| compound | case | theory | remark | minimum bond distance r_min(Ni–Si) [Å] | largest bond length d(Ni–Si) [Å] | d(Ni–Cl_ads) [Å] |
|---|---|---|---|---|---|---|
| bare NiSi(010), in the setting Pnma, whose b is the shortest axis | surface Ni atom (bonded to 4 Si, and to Cl of the adsorbate; 0.3 Å above the adsorbate-free surface's top heavy atom) beside intact adsorbed HfCl4, coverage 0.89 per nm² | r²SCAN+rVV10 | the thin slab distorts; the surface is metastable, as it has a lower form | 2.28 | 2.35 | 2.39 |